Crystal  Space group  Method  Bulk modulus [GPa]
ZrNbGe₂Si₂  C2, No. 5  MACE-MPA-0 (machine-learned potential)  163